EAM (force field) gives Ta5Ti3 [Im-3m] (remark: without LO-TO splitting) a highest-frequency Γ mode without LO–TO splitting of 243 cm⁻¹.
HSE06 gives Cu2Rh5 [Immm] an average volume per atom of 13.1 Å^3/atom.